Relaxed structures from a DFT study of Li on Ga's site at the threading edge (a-type) dislocation in GaN (P63mc)

They can include metastable forms and reference structures, such as a clean host or a free molecule. Learned potentials proposed many of the starting structures, and made any amorphous part.

The defect in the dipole's cell (Ga339LiN340), relaxed in r2SCAN:
680
Lattice="27.1075 0 -0.0001 1.6682 27.6389 -0.0003 0 0 10.3674" pbc="T T T"
Ga 19.483 0.196 0.001
Ga 22.842 0.233 0
Ga 16.121 0.287 0.001
Ga 26.24 0.378 -0.001
Ga 12.721 0.484 0.001
Ga 17.841 2.939 -0.001
Ga 7.634 3.449 0
Ga 18.024 8.418 0
Ga 21.159 8.376 -0.001
Ga 14.929 8.546 0
Ga 19.619 11.159 0.001
Ga 22.697 11.158 0
Ga 16.571 11.286 0
Ga 21.155 13.895 0.001
Ga 18.123 14.005 0.001
Ga 24.191 13.997 -0.001
Ga 19.654 16.668 0
Ga 16.734 17.018 0
Ga 13.738 17.241 0
Ga 10.684 17.372 0.005
Ga 23.857 19.736 -0.001
Ga 18.447 19.759 0.003
Ga 15.435 19.975 0.005
Ga 12.323 20.138 0.014
Li 9.108 20.252 0.023
Ga 21.13 22.333 0.044
Ga 24.721 22.533 0.003
Ga 17.565 22.57 0.006
Ga 19.437 25.137 0.006
Ga 22.848 25.111 0.005
Ga 16.011 25.347 0.002
Ga 26.282 25.282 0.001
Ga 12.625 25.538 -0.001
Ga 21.157 19.193 0.125
N 18.023 8.426 1.949
N 21.158 8.381 1.948
N 24.298 8.431 1.947
N 14.926 8.562 1.948
N 27.406 8.573 1.945
N 3.321 8.797 1.936
N 11.907 8.775 1.94
N 6.135 9.193 1.889
N 9.091 9.171 1.892
N 19.624 11.173 1.941
N 22.693 11.172 1.94
N 16.583 11.306 1.942
N 25.739 11.305 1.94
N 1.625 11.536 1.937
N 13.594 11.527 1.94
N 4.559 11.827 1.922
N 10.664 11.814 1.925
N 7.616 11.939 1.918
N 21.156 13.916 1.93
N 18.142 14.03 1.935
N 24.175 14.021 1.932
N 15.174 14.287 1.941
N 27.146 14.282 1.937
N 3.017 14.524 1.932
N 12.201 14.519 1.936
N 6.067 14.655 1.929
N 9.156 14.654 1.929
N 19.673 16.712 1.919
N 22.64 16.697 1.916
N 16.752 17.038 1.941
N 25.562 17.02 1.936
N 1.45 17.245 1.937
N 13.761 17.255 1.94
N 4.509 17.384 1.931
N 7.609 17.426 1.93
N 10.712 17.385 1.939
N 21.161 19.478 1.919
N 18.427 19.777 1.934
N 23.884 19.755 1.929
N 26.881 19.949 1.937
N 15.43 19.977 1.943
N 2.876 20.086 1.94
N 12.343 20.112 1.947
N 6.031 20.164 1.933
N 4.328 22.832 1.948
N 7.616 22.896 1.945
N 10.9 22.874 1.95
N 19.484 0.173 1.968
N 22.837 0.205 1.966
N 16.128 0.26 1.968
N 26.234 0.345 1.963
N 2.536 0.519 1.964
N 12.729 0.453 1.968
N 9.319 0.645 1.97
N 5.942 0.67 1.969
N 17.842 2.92 1.963
N 21.155 2.891 1.962
N 24.485 2.949 1.961
N 14.502 3.036 1.965
N 0.75 3.085 1.962
N 11.099 3.234 1.97
N 4.169 3.271 1.968
N 7.636 3.443 1.982
N 19.529 5.626 1.957
N 22.788 5.633 1.956
N 16.265 5.698 1.96
N 26.069 5.717 1.958
N 12.962 5.848 1.965
N 2.288 5.877 1.962
N 5.704 6.149 1.974
N 9.559 6.119 1.976
N 9.203 20.173 1.993
N 21.135 22.317 2.003
N 17.57 22.54 1.97
N 24.72 22.503 1.967
N 28.115 22.696 1.954
N 14.196 22.75 1.958
N 19.444 25.112 1.977
N 22.845 25.086 1.976
N 26.276 25.248 1.964
N 16.021 25.316 1.967
N 2.572 25.425 1.959
N 12.634 25.514 1.964
N 5.941 25.565 1.959
N 9.284 25.599 1.957
Ga 19.492 2.023 2.592
Ga 16.15 2.108 2.593
Ga 22.829 2.051 2.591
Ga 26.2 2.18 2.592
Ga 12.763 2.295 2.596
Ga 2.496 2.354 2.595
Ga 5.927 2.523 2.598
Ga 9.336 2.499 2.599
Ga 21.159 4.732 2.592
Ga 17.88 4.761 2.592
Ga 24.447 4.787 2.591
Ga 0.662 4.916 2.591
Ga 14.579 4.874 2.593
Ga 4.056 5.105 2.596
Ga 11.204 5.07 2.598
Ga 7.644 5.303 2.637
Ga 16.428 7.535 2.594
Ga 19.576 7.464 2.593
Ga 22.743 7.47 2.593
Ga 25.901 7.552 2.592
Ga 1.903 7.696 2.592
Ga 13.328 7.673 2.594
Ga 4.911 7.904 2.591
Ga 10.316 7.882 2.593
Ga 21.158 10.211 2.593
Ga 18.065 10.259 2.594
Ga 24.254 10.263 2.593
Ga 15.017 10.402 2.593
Ga 27.31 10.412 2.591
Ga 3.196 10.638 2.587
Ga 12.027 10.621 2.589
Ga 6.112 10.985 2.587
Ga 9.111 10.97 2.588
Ga 19.619 12.993 2.592
Ga 22.693 12.991 2.591
Ga 16.584 13.138 2.591
Ga 25.735 13.135 2.589
Ga 1.608 13.382 2.586
Ga 13.609 13.376 2.589
Ga 4.579 13.644 2.587
Ga 10.64 13.634 2.588
Ga 7.612 13.746 2.586
Ga 21.153 15.716 2.587
Ga 18.121 15.847 2.588
Ga 24.192 15.835 2.586
Ga 15.18 16.134 2.59
Ga 27.137 16.126 2.586
Ga 3.026 16.357 2.584
Ga 12.19 16.356 2.588
Ga 6.078 16.486 2.579
Ga 9.144 16.486 2.58
Ga 19.707 18.515 2.575
Ga 22.605 18.495 2.572
Ga 16.85 18.884 2.592
Ga 25.459 18.862 2.588
Ga 1.374 19.081 2.586
Ga 13.832 19.095 2.59
Ga 4.487 19.218 2.576
Ga 10.718 19.239 2.573
Ga 7.646 19.276 2.555
Ga 19.216 21.505 2.581
Ga 23.067 21.474 2.579
Ga 15.8 21.788 2.583
Ga 26.496 21.754 2.579
Ga 2.716 21.911 2.579
Ga 12.495 21.942 2.58
Ga 6 21.991 2.569
Ga 9.248 21.973 2.557
Ga 21.14 24.188 2.591
Ga 24.606 24.336 2.588
Ga 17.678 24.378 2.589
Ga 28.027 24.524 2.586
Ga 14.274 24.584 2.588
Ga 4.293 24.661 2.584
Ga 7.622 24.718 2.579
Ga 10.932 24.697 2.583
Ga 22.833 26.948 2.591
Ga 19.459 26.975 2.592
Ga 26.236 27.086 2.591
Ga 16.055 27.16 2.592
Ga 2.538 27.256 2.59
Ga 5.935 27.401 2.59
Ga 9.292 27.437 2.589
Ga 12.654 27.353 2.592
Ga 7.606 8.449 2.718
N 21.159 4.749 4.549
N 24.445 4.808 4.549
N 16.434 7.532 4.539
N 19.578 7.466 4.541
N 22.742 7.474 4.54
N 25.894 7.552 4.537
N 1.887 7.689 4.531
N 13.342 7.663 4.535
N 4.882 7.883 4.521
N 10.342 7.859 4.525
N 7.604 8.157 4.511
N 18.06 10.249 4.535
N 21.158 10.205 4.535
N 24.259 10.254 4.534
N 15.009 10.383 4.534
N 27.317 10.394 4.532
N 3.205 10.618 4.527
N 12.016 10.598 4.53
N 6.127 10.94 4.505
N 9.095 10.922 4.507
N 19.612 12.979 4.528
N 22.699 12.978 4.527
N 16.569 13.116 4.53
N 25.75 13.115 4.527
N 13.595 13.349 4.532
N 1.622 13.357 4.529
N 4.592 13.616 4.52
N 10.627 13.604 4.522
N 7.612 13.719 4.516
N 21.152 15.696 4.515
N 18.105 15.821 4.52
N 24.208 15.81 4.517
N 15.175 16.109 4.533
N 27.143 16.103 4.529
N 3.03 16.334 4.526
N 12.189 16.328 4.529
N 6.074 16.462 4.519
N 9.146 16.46 4.519
N 22.632 18.445 4.482
N 19.677 18.464 4.486
N 25.447 18.842 4.528
N 16.864 18.862 4.533
N 1.363 19.066 4.534
N 13.85 19.076 4.537
N 4.47 19.208 4.527
N 10.761 19.206 4.54
N 7.606 19.252 4.527
N 2.703 21.923 4.544
N 12.515 21.945 4.543
N 5.985 22.008 4.532
N 9.249 22.028 4.54
N 4.288 24.691 4.548
N 10.937 24.729 4.547
N 7.619 24.755 4.544
N 19.492 2.045 4.556
N 16.149 2.134 4.557
N 22.83 2.078 4.555
N 26.2 2.215 4.553
N 12.76 2.328 4.561
N 2.496 2.392 4.558
N 9.333 2.53 4.569
N 5.929 2.554 4.568
N 17.882 4.777 4.55
N 0.657 4.942 4.55
N 14.583 4.895 4.553
N 4.052 5.136 4.56
N 11.206 5.1 4.562
N 7.639 5.321 4.595
N 19.218 21.517 4.568
N 23.067 21.49 4.565
N 15.815 21.791 4.556
N 26.483 21.762 4.552
N 21.139 24.196 4.574
N 17.679 24.407 4.561
N 24.604 24.368 4.558
N 14.278 24.609 4.555
N 28.022 24.555 4.551
N 19.458 26.997 4.563
N 22.832 26.971 4.562
N 26.236 27.121 4.555
N 16.053 27.193 4.559
N 2.538 27.295 4.554
N 5.936 27.437 4.556
N 12.652 27.386 4.559
N 9.292 27.47 4.557
Ga 19.483 0.196 5.185
Ga 22.842 0.232 5.184
Ga 16.121 0.286 5.185
Ga 26.241 0.378 5.183
Ga 2.542 0.549 5.183
Ga 12.718 0.48 5.185
Ga 5.943 0.687 5.182
Ga 9.314 0.662 5.183
Ga 17.841 2.938 5.183
Ga 21.157 2.91 5.182
Ga 24.487 2.972 5.181
Ga 0.752 3.112 5.181
Ga 14.498 3.058 5.182
Ga 4.17 3.301 5.181
Ga 11.094 3.261 5.182
Ga 7.634 3.449 5.184
Ga 19.53 5.634 5.181
Ga 22.788 5.642 5.18
Ga 16.269 5.704 5.18
Ga 26.066 5.727 5.178
Ga 2.282 5.885 5.173
Ga 12.967 5.854 5.176
Ga 9.554 6.135 5.173
Ga 5.708 6.169 5.171
Ga 18.023 8.418 5.184
Ga 21.159 8.376 5.183
Ga 24.298 8.424 5.182
Ga 14.929 8.547 5.184
Ga 27.403 8.56 5.181
Ga 3.312 8.778 5.18
Ga 11.915 8.755 5.182
Ga 6.163 9.144 5.162
Ga 9.059 9.121 5.164
Ga 19.619 11.158 5.185
Ga 22.697 11.158 5.184
Ga 16.571 11.286 5.184
Ga 25.75 11.287 5.182
Ga 1.636 11.517 5.178
Ga 13.582 11.506 5.181
Ga 4.579 11.806 5.175
Ga 10.643 11.791 5.176
Ga 7.615 11.924 5.174
Ga 21.156 13.894 5.184
Ga 18.124 14.005 5.185
Ga 24.192 13.997 5.183
Ga 15.154 14.265 5.181
Ga 27.166 14.261 5.178
Ga 3.038 14.508 5.178
Ga 12.179 14.503 5.18
Ga 6.077 14.652 5.175
Ga 9.147 14.65 5.176
Ga 19.656 16.668 5.184
Ga 22.656 16.655 5.182
Ga 16.738 17.018 5.182
Ga 25.576 17.002 5.18
Ga 1.465 17.23 5.18
Ga 13.745 17.24 5.184
Ga 4.523 17.38 5.177
Ga 7.612 17.434 5.171
Ga 10.7 17.383 5.173
Ga 23.859 19.735 5.182
Ga 18.451 19.757 5.186
Ga 26.871 19.943 5.182
Ga 15.438 19.967 5.185
Ga 2.878 20.087 5.178
Ga 12.337 20.108 5.176
Ga 6.037 20.168 5.17
Ga 9.192 20.18 5.154
Ga 21.129 22.333 5.227
Ga 24.721 22.533 5.187
Ga 17.565 22.568 5.189
Ga 28.118 22.72 5.179
Ga 4.337 22.847 5.175
Ga 14.188 22.766 5.181
Ga 7.622 22.905 5.172
Ga 10.887 22.88 5.176
Ga 19.437 25.137 5.19
Ga 22.848 25.111 5.189
Ga 16.009 25.345 5.186
Ga 26.282 25.281 5.185
Ga 2.581 25.454 5.181
Ga 12.621 25.531 5.182
Ga 5.951 25.583 5.179
Ga 9.282 25.612 5.18
Ga 21.161 19.193 5.309
N 22.837 0.205 7.15
N 26.234 0.345 7.146
N 2.536 0.519 7.147
N 17.842 2.92 7.147
N 21.155 2.891 7.145
N 24.485 2.949 7.145
N 14.502 3.035 7.149
N 0.75 3.085 7.146
N 19.529 5.626 7.141
N 22.788 5.633 7.14
N 16.265 5.698 7.143
N 26.069 5.717 7.141
N 12.962 5.848 7.148
N 2.288 5.877 7.146
N 18.023 8.426 7.132
N 21.158 8.381 7.132
N 24.298 8.431 7.131
N 14.926 8.562 7.131
N 27.406 8.573 7.129
N 3.321 8.797 7.119
N 11.907 8.775 7.123
N 6.134 9.194 7.072
N 9.091 9.172 7.076
N 19.624 11.173 7.124
N 22.693 11.172 7.124
N 16.583 11.306 7.126
N 25.739 11.305 7.123
N 1.625 11.536 7.121
N 13.594 11.528 7.124
N 4.559 11.828 7.105
N 10.664 11.814 7.108
N 7.616 11.939 7.102
N 21.156 13.916 7.114
N 18.141 14.031 7.118
N 24.175 14.021 7.116
N 15.174 14.287 7.125
N 27.146 14.282 7.121
N 3.018 14.525 7.116
N 12.2 14.521 7.119
N 6.068 14.657 7.111
N 9.156 14.654 7.112
N 19.672 16.712 7.103
N 22.64 16.697 7.1
N 16.751 17.038 7.124
N 25.562 17.02 7.12
N 1.452 17.245 7.121
N 13.758 17.257 7.126
N 4.512 17.386 7.118
N 7.613 17.425 7.104
N 10.706 17.384 7.112
N 21.161 19.478 7.104
N 18.426 19.777 7.118
N 23.884 19.755 7.113
N 26.882 19.949 7.121
N 15.427 19.976 7.127
N 2.877 20.086 7.122
N 12.34 20.113 7.12
N 6.029 20.169 7.111
N 9.19 20.18 7.106
N 14.196 22.749 7.141
N 28.115 22.696 7.138
N 4.327 22.832 7.132
N 7.609 22.894 7.121
N 10.904 22.87 7.125
N 26.276 25.248 7.148
N 2.572 25.425 7.142
N 12.633 25.512 7.145
N 5.942 25.564 7.141
N 9.284 25.595 7.144
N 19.484 0.173 7.152
N 16.128 0.26 7.152
N 12.728 0.452 7.151
N 9.319 0.644 7.154
N 5.942 0.669 7.152
N 11.098 3.233 7.153
N 4.169 3.271 7.151
N 7.636 3.443 7.166
N 5.704 6.149 7.158
N 9.558 6.119 7.16
N 21.135 22.317 7.186
N 17.57 22.54 7.154
N 24.72 22.503 7.15
N 19.444 25.112 7.16
N 22.845 25.086 7.159
N 16.021 25.316 7.151
Ga 10.727 19.231 7.749
Ga 19.492 2.023 7.776
Ga 16.15 2.108 7.777
Ga 22.829 2.051 7.775
Ga 26.2 2.18 7.776
Ga 12.763 2.294 7.779
Ga 2.496 2.354 7.778
Ga 5.927 2.523 7.782
Ga 9.336 2.499 7.783
Ga 21.159 4.732 7.775
Ga 17.88 4.761 7.776
Ga 24.447 4.787 7.775
Ga 0.662 4.916 7.775
Ga 14.579 4.874 7.776
Ga 4.056 5.104 7.78
Ga 11.204 5.07 7.782
Ga 7.644 5.303 7.82
Ga 16.428 7.535 7.778
Ga 19.576 7.464 7.777
Ga 22.743 7.47 7.776
Ga 25.901 7.552 7.776
Ga 1.903 7.696 7.776
Ga 13.328 7.673 7.778
Ga 4.911 7.904 7.774
Ga 10.316 7.882 7.777
Ga 21.158 10.211 7.777
Ga 18.065 10.26 7.778
Ga 24.254 10.263 7.776
Ga 15.017 10.403 7.777
Ga 27.31 10.412 7.775
Ga 3.196 10.639 7.77
Ga 12.026 10.621 7.773
Ga 6.112 10.985 7.771
Ga 9.11 10.97 7.772
Ga 19.619 12.993 7.775
Ga 22.693 12.991 7.774
Ga 16.583 13.138 7.775
Ga 25.736 13.135 7.773
Ga 1.608 13.382 7.77
Ga 13.608 13.377 7.772
Ga 4.58 13.645 7.77
Ga 10.64 13.634 7.772
Ga 7.612 13.746 7.769
Ga 21.153 15.716 7.77
Ga 18.12 15.848 7.771
Ga 24.192 15.835 7.769
Ga 15.178 16.135 7.773
Ga 27.138 16.126 7.77
Ga 3.027 16.357 7.77
Ga 12.186 16.358 7.773
Ga 6.081 16.486 7.771
Ga 9.144 16.483 7.767
Ga 19.706 18.515 7.758
Ga 22.605 18.495 7.756
Ga 16.848 18.884 7.774
Ga 25.46 18.862 7.772
Ga 1.375 19.081 7.77
Ga 13.827 19.098 7.774
Ga 4.487 19.22 7.771
Ga 7.618 19.263 7.789
Ga 19.215 21.505 7.765
Ga 23.067 21.473 7.763
Ga 15.8 21.788 7.767
Ga 26.496 21.754 7.763
Ga 2.715 21.911 7.764
Ga 12.496 21.941 7.767
Ga 5.996 21.993 7.765
Ga 9.245 22.007 7.797
Ga 21.14 24.188 7.775
Ga 24.606 24.336 7.772
Ga 17.678 24.378 7.773
Ga 28.027 24.523 7.77
Ga 14.274 24.583 7.772
Ga 4.293 24.661 7.769
Ga 7.62 24.717 7.775
Ga 10.934 24.694 7.776
Ga 22.833 26.948 7.775
Ga 19.459 26.975 7.776
Ga 26.236 27.086 7.774
Ga 16.055 27.16 7.776
Ga 2.538 27.256 7.774
Ga 5.935 27.4 7.775
Ga 9.292 27.436 7.775
Ga 12.654 27.352 7.777
Ga 7.606 8.449 7.901
N 19.492 2.045 9.74
N 16.15 2.135 9.741
N 22.83 2.078 9.738
N 26.2 2.215 9.737
N 12.762 2.331 9.744
N 2.495 2.393 9.741
N 21.159 4.749 9.733
N 17.883 4.777 9.734
N 24.445 4.808 9.732
N 0.656 4.942 9.734
N 14.584 4.896 9.737
N 4.052 5.136 9.744
N 11.206 5.1 9.746
N 16.434 7.533 9.723
N 19.578 7.467 9.724
N 22.742 7.474 9.723
N 25.894 7.552 9.721
N 1.886 7.688 9.715
N 13.342 7.662 9.718
N 4.882 7.882 9.705
N 10.342 7.858 9.708
N 7.604 8.155 9.694
N 18.06 10.249 9.719
N 21.158 10.206 9.718
N 24.259 10.254 9.717
N 15.009 10.383 9.718
N 27.317 10.394 9.715
N 3.204 10.616 9.711
N 12.016 10.597 9.714
N 6.126 10.937 9.688
N 9.094 10.919 9.691
N 19.612 12.98 9.712
N 22.699 12.979 9.711
N 16.568 13.116 9.714
N 25.75 13.115 9.711
N 13.595 13.348 9.715
N 1.621 13.357 9.712
N 4.59 13.61 9.703
N 10.625 13.6 9.705
N 7.61 13.712 9.698
N 21.151 15.697 9.698
N 18.101 15.822 9.703
N 24.207 15.81 9.7
N 15.17 16.111 9.717
N 27.142 16.104 9.713
N 3.029 16.334 9.71
N 12.186 16.322 9.715
N 6.072 16.445 9.707
N 9.142 16.451 9.706
N 22.629 18.445 9.666
N 19.672 18.464 9.669
N 25.445 18.842 9.711
N 16.856 18.862 9.716
N 1.361 19.067 9.718
N 10.868 19.136 9.659
N 13.84 19.081 9.723
N 4.466 19.212 9.716
N 7.569 19.208 9.678
N 23.066 21.49 9.749
N 15.815 21.794 9.739
N 26.483 21.763 9.735
N 2.702 21.924 9.728
N 5.989 22.009 9.721
N 12.516 21.957 9.729
N 9.262 22.107 9.689
N 17.68 24.407 9.744
N 24.604 24.368 9.742
N 14.282 24.614 9.738
N 28.021 24.555 9.735
N 4.287 24.691 9.732
N 10.953 24.749 9.735
N 7.61 24.765 9.733
N 19.459 26.997 9.747
N 22.832 26.971 9.745
N 26.236 27.122 9.739
N 16.055 27.194 9.743
N 2.537 27.295 9.738
N 5.933 27.441 9.74
N 12.657 27.394 9.743
N 9.292 27.474 9.741
N 9.333 2.531 9.753
N 5.928 2.555 9.752
N 7.639 5.321 9.779
N 19.216 21.517 9.752
N 21.139 24.196 9.757
Ga 6.163 9.142 10.346
Ga 9.059 9.119 10.348
Ga 7.611 17.453 10.349
Ga 6.074 20.159 10.348
Ga 7.653 22.888 10.347
Ga 2.541 0.55 10.366
Ga 5.943 0.687 10.365
Ga 9.315 0.662 10.366
Ga 21.157 2.91 10.366
Ga 24.487 2.972 10.365
Ga 0.751 3.113 10.365
Ga 14.499 3.059 10.366
Ga 4.17 3.301 10.365
Ga 11.095 3.261 10.366
Ga 19.53 5.634 10.365
Ga 22.788 5.642 10.364
Ga 16.269 5.705 10.364
Ga 26.066 5.727 10.361
Ga 2.282 5.885 10.357
Ga 12.967 5.854 10.359
Ga 9.554 6.134 10.356
Ga 5.708 6.169 10.355
Ga 24.298 8.424 10.366
Ga 27.402 8.56 10.365
Ga 3.312 8.778 10.363
Ga 11.915 8.754 10.366
Ga 25.75 11.287 10.366
Ga 1.636 11.517 10.362
Ga 13.582 11.505 10.364
Ga 4.578 11.803 10.358
Ga 10.642 11.789 10.36
Ga 7.614 11.92 10.358
Ga 15.152 14.265 10.365
Ga 27.165 14.261 10.362
Ga 3.038 14.508 10.361
Ga 12.177 14.496 10.365
Ga 6.075 14.645 10.36
Ga 9.143 14.645 10.36
Ga 22.655 16.656 10.366
Ga 25.575 17.002 10.363
Ga 1.466 17.231 10.364
Ga 4.528 17.382 10.355
Ga 26.87 19.943 10.365
Ga 2.879 20.089 10.362
Ga 28.118 22.721 10.363
Ga 4.343 22.845 10.358
Ga 14.186 22.773 10.365
Ga 10.861 22.88 10.351
Ga 2.58 25.453 10.365
Ga 5.949 25.584 10.363
Ga 9.283 25.609 10.357
